Simulation summary

Task: estimate the r²SCAN+rVV10 result for the (100) surface of BH2 (space group I41).
Answer: IP 6.8 eV

Task: estimate the r²SCAN+U result for Ba3Ni2F14 (space group C2/m).
Answer: total magnetic moment per atom 0.0 Bohr magnetons per atom